Simulation summary

With PET-OMat-S (machine-learned potential), we obtain for CuNiTe (F-43m, #216) ((001) plane strained biaxially by -1%) a lowest zone-centre optic mode frequency (negative when imaginary) of 113.2 cm⁻¹.
With mBJ, we obtain for Al3InP2Sb2 (Cmm2, #35) a hole conductivity effective mass (directional harmonic mean) of 0.278 m_0.
Calculations on Ir5Si (Cmmm, #65) with DFT-PBEsol yield a theoretical density of 19.88 g/cc, a mean NN distance of 2.665 Å, a lattice constant a of 3.837 Å, a lattice parameter b of 11.40 Å, a cell length c of 3.778 Å and an Ir-site bond length averaged over the 12 nearest neighbours of 2.692 Å.
Calculations on Al2InScO6 (P-3m1, #164) (at 8 GPa) with DFT-HSE06 yield a calculated minimum direct band gap of 5.172 eV.
With DFT-PBEsol, we obtain for CdZn3Se2Te2 (R3m) (+2.25% uniaxial strain along [11-20], other dimensions held) a lowest zone-centre optic mode frequency (negative when imaginary) of 28.32 cm⁻¹.
With MACE-MPA-0 (machine-learned potential), we obtain for Ru3WN4 (Pmm2, #25) a heat of formation of 0.24 eV per atom.
With DFT-HSE06, we obtain for GaAu3Ba2 (Pmm2, #25) a heat of formation of -0.67 eV per atom.
With DFT-HSE06, we obtain for InNi2Ba2 (R-3m, #166) (at 2 GPa) an atomic volume of 31.0 Å^3/atom.
Calculations on C49 TiSi2 (Cmcm) (-2% biaxial strain in the (100) plane) with HISS yield a calculated bandgap energy of 0.00 eV. In the lab, unstrained TiSi2 (C49, Cmcm) shows a band gap of 0 eV (metallic, no gap).
With PET-OMat-S (machine-learned potential), we obtain for Al2O3 (Cmc21, #36) ((001) plane strained biaxially by +1%) a lattice thermal conductivity (κxx + κyy + κzz)/3 at 300 K of 32.30 W/(m K) and a mean κ_lat of the monoisotopic crystal at T = 300 K of 32.37 W/(m K). Measurements on unstrained Al2O3 (phase not stated) find a thermal conductivity of 0.35 W/(cm K) (ceramic, 99.7 grade).
Calculations on Bi2Na2O2SSe (P4mm, #99) (ε_[001] = -0.75%, uniaxial) with OFR2 yield an atomic volume of 18.7 Å^3/atom.
Calculations on SnCdNa2S4 (I-4, #82) with DFT-PBEsol yield an atomic volume of 26.3 Å^3/atom.
Calculations on Ni3RuLu2 (R-3m, #166) ((10-10) plane strained biaxially by -3.6%, remaining dimensions unchanged) with r2SCAN+rVV10+SOC yield a mean density of states in a window of roughly ±0.2 eV centred on EF of 0.803 states/eV per atom.
Calculations on ZnCu2Br4 (P-42m, #111) with DFT-PBEsol (remark: doubtful) yield a total (electronic + ionic) dielectric constant of 7.1.
Calculations on NiFe2Mn2 (I4mm, #107) (ε_[001] = -0.5%, uniaxial) with DFT-PBEsol (remark: doubtful) yield a total magnetic moment per atom of 0.86 μB per atom.
With DFT-PBEsol, we obtain for BeMn3S4 (Cm) a total magnetic moment per atom of 0.00 μB per atom.
Calculations on Pd2MgCu3 (P4/mmm) with BEEF-vdW yield an atomic volume of 14.6 Å^3/atom.
Calculations on ScCuO2 (C2/m, #12) with PET-MAD-S 1.6 (machine-learned potential) yield a lattice thermal conductivity (κxx + κyy + κzz)/3 at 300 K of 30.02 W/(m K) and a mean κ_lat of the monoisotopic crystal at T = 300 K of 30.66 W/(m K).
Calculations on TiHfO4 (I41md, #109) (under uniaxial strain of +3.6% in the [001] direction, other dimensions fixed) with PET-OMat-S+D3(BJ) (machine-learned potential) (remark: without LO-TO splitting) yield a highest phonon wavenumber at q = 0 (without LO–TO splitting) of 766 cm⁻¹.
Calculations on V2Zr4CN5 (P3m1, #156) with DFT-r2SCAN yield a heat of formation of -1.33 eV per atom.
With r2SCAN+D3(BJ), we obtain for TaLi3Se2Te2 (Cmm2, #35) a lowest zone-centre optic mode frequency (negative when imaginary) of 39.20 cm⁻¹, an average high-frequency dielectric constant of 3.857 and a directionally averaged long-wavelength refractive index of 1.964.
With DFT-PBEsol, we obtain for SnSiGe2 (Fmm2, #42) a calculated bandgap energy of 0.00 eV.
With DFT-HSE06, we obtain for Li7TaO6 (R3) (+2.4% uniaxial strain along [0001], other dimensions held) a calculated bandgap energy of 6.06 eV.
With DD-RSH-CAM, we obtain for BSe (R-3m) (at 0.5 GPa) a calculated bandgap energy of 2.77 eV.
Calculations on VHfSi (P4/nmm, #129) with PBEsol+DMFT yield a calculated bandgap energy of 0.00 eV.
Calculations on Au2Si (Cmc21, #36) with optB88-vdW yield a mean density of states in a window of roughly ±0.2 eV centred on EF of 0.132 states/eV per atom.
Calculations on FeRe3B4 (Pm, #6) with DFT-HSE06 yield an atomic volume of 9.6 Å^3/atom.
Calculations on CdNaCs2F6 (Fm-3m, #225) with DFT-PBEsol (remark: without LO-TO splitting) yield a highest phonon wavenumber at q = 0 (without LO–TO splitting) of 393 cm⁻¹.
Calculations on ZnBeGe2Sb3P (P1, #1) (constrained to the BeZnSi2Sb3P lattice) with GW (G₀W₀@r2SCAN) yield a calculated bandgap energy of 0.72 eV.
With DFT-PBEsol, we obtain for AuNiIr4 (P4/mmm, #123) a mean density of states in a window of roughly ±0.2 eV centred on EF of 1.132 states/eV per atom, a Hill-averaged shear modulus GH of 131.1 GPa, an isotropic Young's modulus in the Voigt–Reuss–Hill (VRH) scheme of 342.8 GPa, a single-crystal elastic constant C11 of 528.5 GPa, a single-crystal elastic constant C12 of 187.5 GPa and a single-crystal elastic constant C13 of 224.6 GPa.
With DFT-PBEsol, we obtain for Al3B2Sb5 (Imm2) an atomic volume of 24.2 Å^3/atom.
With LDA+SOC, we obtain for YKFr2Cl6 (Fm-3m, #225) a bulk modulus K of 24 GPa.